First-principles data

anhydrite (CaSO4) [Cmcm] | DD-r2SCANH | Eg^dir − Eg (DD-r2SCANH): 0.53 eV
MoLa6O12 [R-3, rhombohedral] | DD-r2SCANH with spin-orbit coupling | Eg^dir − Eg (DD-r2SCANH): 0.03 eV
GaScO3 [Pnma, orthorhombic] | DD-r2SCANH with spin-orbit coupling | Eg^dir − Eg (DD-r2SCANH): 0.00 eV
NaSmS2 [R-3m] | DD-r2SCANH (remark: 4f levels left out) | Eg^dir − Eg (DD-r2SCANH): 0.75 eV
Mg2GaSbO6 [R3] | DD-r2SCANH with spin-orbit coupling | Eg^dir − Eg (DD-r2SCANH): 0.13 eV
ZnNa2SiO4 [Pc, monoclinic] | DD-r2SCANH with spin-orbit coupling | Eg^dir − Eg (DD-r2SCANH): 0.20 eV
Sr3AsP2 [P-62m, hexagonal] | DD-r2SCANH with spin-orbit coupling | Eg^dir − Eg (DD-r2SCANH): 0.78 eV
Ta3AgO8 [P2_1/c, monoclinic] | DD-r2SCANH with spin-orbit coupling | Eg^dir − Eg (DD-r2SCANH): 0.09 eV
CdZn2Se3 [Cc] | DD-r2SCANH with spin-orbit coupling | Eg^dir − Eg (DD-r2SCANH): 0.00 eV
Ta2AsS10 [P2_12_12, orthorhombic] | DD-r2SCANH with spin-orbit coupling | Eg^dir − Eg (DD-r2SCANH): 0.08 eV
orthorhombic BaSi2 | DD-r2SCANH with spin-orbit coupling | Eg^dir − Eg (DD-r2SCANH): 0.14 eV
Zn3LiNaO4 [Cm, monoclinic] | DD-r2SCANH with spin-orbit coupling | Eg^dir − Eg (DD-r2SCANH): 0.00 eV